First-principles data

chalcopyrite CdSiP<sub>2</sub>
functional: evGW0 from r²SCAN
least direct gap by evGW0: 2.19 eV
experiment: smallest direct gap 2.65 eV (298 K)

beryllium telluride BeTe in F-43m, cubic
functional: evGW0 from r²SCAN
least direct gap by evGW0: 5.18 eV
experiment: smallest direct gap 4.1 eV (zinc blende, 300 K, optical reflection)